DFT results

- Cr<sub>2</sub>Mo<sub>6</sub>Sc<sub>3</sub>Zr (R3m, No. 160): DFT-PBEsol formation energy 0.01 eV/atom
- Hg<sub>3</sub>CdSe<sub>2</sub>STe (Cm, No. 8): hybrid DFT (HSE06) calculated E<sub>g</sub> 0.26 eV
- Zn<sub>4</sub>BeS<sub>5</sub> (I-4m2, No. 119), +2.4% equibiaxial strain in (001): DFT-PBEsol calculated E<sub>g</sub> 2.45 eV
- Mg<sub>3</sub>BN<sub>3</sub> (P4/mmm, No. 123): MACE-MPA-0 (machine-learned potential) shear modulus (VRH average) 50.19 GPa, Hill-averaged Young's modulus 127.3 GPa, elastic stiffness constant C<sub>11</sub> 225.4 GPa, elastic stiffness constant C<sub>12</sub> -4.15 GPa, elastic stiffness constant C<sub>13</sub> 47.07 GPa, elastic stiffness constant C<sub>33</sub> 195.4 GPa